First-principles data

With r2SCAN meta-GGA, we obtain for yttrium silver magnesium fluoride (YAgMgF6) (space group P42nm, #102) a convex hull distance ΔE_hull of 92 meV atom⁻¹, an E_coh of 5.00 eV per atom and a ρ_calc of 4.24 g/cc.
Calculations on sodium manganese hafnium sulfide (NaMnHfS4) (space group Cm, #8) with HSE06 hybrid DFT yield a computed band gap of 0.0 eV.
Calculations on potassium ruthenium chloride (K2RuCl6) (space group C2/m, #12) with r2SCAN+rVV10 yield a magnetic moment per atom of 0.0 μB/atom.
With r2SCAN meta-GGA, we obtain for the Y-Ni-Ga compound YNi2Ga2 (space group P4/nmm, #129) a V/N of 16 Å³ per atom.
With r2SCAN meta-GGA, we obtain for AgPt(PO4)2 (space group P-1, #2) a shear modulus G of 29.9 GPa, an elastic modulus of 68.6 GPa, a ν of 0.15, a ρ_calc of 5.20 g/cc, a bulk modulus of 21.3 GPa and a universal anisotropy index A^U of 4.2.
With r2SCAN+SOC, we obtain for C4H9NO3 (space group P212121) a valence-band spin splitting Δv of 1 meV and a spin splitting of the conduction band of 0.00 meV.
With r2SCAN+rVV10, we obtain for Ba2HoInS5 (space group Cmc21) a m*_DOS (electrons) of 0.36 m₀, a CB effective density of states at 300 K of 5.5e+18 cm^-3, an energy difference between the first and second conduction bands of 0.31 eV, a hole eff. mass of 1.4 m₀, a hole density-of-states effective mass of 1.7 m₀ and an effective density of states in the valence band at 300 K of 5.6e+19 cm^-3.
Calculations on the Mn-Pd-Pt compound MnPd3Pt (space group Cmcm, #63) with r2SCAN meta-GGA yield a formation energy per atom of -0.3 eV per atom.